DFT results

At the r2SCAN level, Bi diffusion along the Σ5(310)[001] STGB in fcc Cu (remark: this method missed its lab check) shows a migration barrier of the Bi interstitial or interstitialcy (along [001]) of 1.50 eV and a migration barrier of the Bi interstitial or interstitialcy (along [1-30]) of 1.67 eV.